Ca3RhZn3 [P-1]
functional: TASK
mean density of states in a window of roughly ±0.4 eV centred on E_F: 0.508 states/eV per atom

NbW3S3Se5 [Pm], neutral niobium self-interstitial, 24-atom cell
functional: r²SCAN+SOC
remark: doubtful: the cells may differ in a second way, such as a distortion that only some of them made, so their differences needn't come from the stated change
mean density of states in a window of roughly ±0.4 eV centred on E_F: 0.286 states/eV per atom

CaInGe [P63/mmc], substitutional tantalum impurity at the calcium site (next to 6 Ge), 6.25% Ta
functional: r²SCAN
mean density of states in a window of roughly ±0.4 eV centred on E_F: 0.277 states/eV per atom

La5CSe4 [I4]
functional: HSE
mean density of states in a window of roughly ±0.4 eV centred on E_F: 0.378 states/eV per atom

Sn5Se6 [C2/m], substitutional indium impurity at the tin site (site 3 of 3), 20% In
functional: GGA-PBEsol
mean density of states in a window of roughly ±0.4 eV centred on E_F: 0.361 states/eV per atom

VSn2TaTe8 [P2/m]
functional: r²SCAN+D3(BJ)
mean density of states in a window of roughly ±0.4 eV centred on E_F: 0.491 states/eV per atom
spin polarization P close to the Fermi level: 18.58 %
largest single-site spin moment (m_max): 1.804 μ_B

TiVWMn [F-43m], substitutional chromium impurity at the manganese site, 1 in 8
functional: vdW-DF-C09
mean density of states in a window of roughly ±0.4 eV centred on E_F: 1.127 states/eV per atom

Pt2Ge [P31m], substitutional ruthenium impurity at the platinum site (11-fold site), 1 in 18
functional: r²SCAN
mean density of states in a window of roughly ±0.4 eV centred on E_F: 0.315 states/eV per atom

Ta3Ni [Pm-3n]
functional: DFT-LDA
mean density of states in a window of roughly ±0.4 eV centred on E_F: 1.027 states/eV per atom

Sc8C3N [R-3m], neutral scandium-site vacancy (next to 3 C), 24-atom cell
functional: r²SCAN
mean density of states in a window of roughly ±0.4 eV centred on E_F: 0.636 states/eV per atom

EuLaI4 [C2/c], Sr substituting for Eu, 1 in 4
functional: HSE
remark: doubtful
mean density of states in a window of roughly ±0.4 eV centred on E_F: 0.116 states/eV per atom

Cu2SnTe3 [Cm]
functional: GAM
mean density of states in a window of roughly ±0.4 eV centred on E_F: 0.183 states/eV per atom

Ta5As2P3 [P-6m2], substitutional boron impurity at the phosphorus site (site 2 of 2), 1 in 9
functional: r²SCAN+SOC
mean density of states in a window of roughly ±0.4 eV centred on E_F: 0.350 states/eV per atom

Hf3Zr4TiN8 [P3m1]
functional: HSE
mean density of states in a window of roughly ±0.4 eV centred on E_F: 0.209 states/eV per atom

Sc5RhAg4 [P4/mmm]
functional: r²SCAN+D3(BJ)
mean density of states in a window of roughly ±0.4 eV centred on E_F: 0.771 states/eV per atom

Au [Fm-3m], Zr substituting for Au, 1 in 27
functional: MN15-L
mean density of states in a window of roughly ±0.4 eV centred on E_F: 0.365 states/eV per atom

TiNbGaAl [Pmmm], substitutional tin impurity at the aluminum site, 1 in 8
functional: MS-B86bl
mean density of states in a window of roughly ±0.4 eV centred on E_F: 0.536 states/eV per atom

Mg3Pd12Ga [P4/mmm]
functional: r²SCAN+rVV10
mean density of states in a window of roughly ±0.4 eV centred on E_F: 0.778 states/eV per atom

NiCuAl2 [Fm-3m], substitutional lithium impurity at the copper site, 1 in 8
functional: r²SCAN
mean density of states in a window of roughly ±0.4 eV centred on E_F: 0.223 states/eV per atom

V2IrC [P63/mmc], neutral iridium-site vacancy, 32-atom cell
functional: GGA-PBEsol
mean density of states in a window of roughly ±0.4 eV centred on E_F: 0.676 states/eV per atom

Zr2AuAg [P4mm], neutral carbon interstitial, 32-atom cell
functional: r²SCAN
mean density of states in a window of roughly ±0.4 eV centred on E_F: 0.536 states/eV per atom

Mo2Ir3B5 [Imm2], neutral carbon interstitial, 50-atom cell
functional: rMS-RPBEl
mean density of states in a window of roughly ±0.4 eV centred on E_F: 0.397 states/eV per atom

Hf2TaMoSi2 [Pmn21], neutral Hf vacancy (9-fold site), 24-atom cell
functional: HSE
mean density of states in a window of roughly ±0.4 eV centred on E_F: 0.347 states/eV per atom

CrP [P-6m2], substitutional sulfur impurity at the phosphorus site, 25% S
functional: vdW-DF-cx
mean density of states in a window of roughly ±0.4 eV centred on E_F: 0.592 states/eV per atom

NbMnRuIr [F-43m], neutral iridium-on-manganese antisite, 32-atom cell
functional: HSE
mean density of states in a window of roughly ±0.4 eV centred on E_F: 0.202 states/eV per atom
spin polarization P close to the Fermi level: 8.67 %
total spin magnetic moment of the cell: 36.5 μ_B
largest single-site spin moment (m_max): 4.274 μ_B

Rh15Ir2Pt19 [P-1], far pair
functional: WC
mean density of states in a window of roughly ±0.4 eV centred on E_F: 1.543 states/eV per atom

Sc10TaGe5 [Amm2], far pair
functional: AM05
mean density of states in a window of roughly ±0.4 eV centred on E_F: 0.822 states/eV per atom

Cu2NiZnTe4 [I-42m], substitutional selenium impurity at the tellurium site, 1 in 16
functional: r²SCAN
mean density of states in a window of roughly ±0.4 eV centred on E_F: 0.681 states/eV per atom

CoNb3S6 [P6322]
functional: GFN1-xTB (tight binding)
mean density of states in a window of roughly ±0.4 eV centred on E_F: 0.998 states/eV per atom

SrPdAs [P63/mmc], substitutional cobalt impurity at the palladium site, 1 in 8
functional: WC
remark: doubtful
mean density of states in a window of roughly ±0.4 eV centred on E_F: 0.545 states/eV per atom

TiPt3Se8 [P-3m1], neutral Se vacancy (site 3 of 4), 36-atom cell
functional: GFN1-xTB (tight binding)
mean density of states in a window of roughly ±0.4 eV centred on E_F: 0.671 states/eV per atom

Mg6LaCu2 [P4/mmm], substitutional cadmium impurity at the magnesium site (site 2 of 3), 1 in 24
functional: BLYP
mean density of states in a window of roughly ±0.4 eV centred on E_F: 0.542 states/eV per atom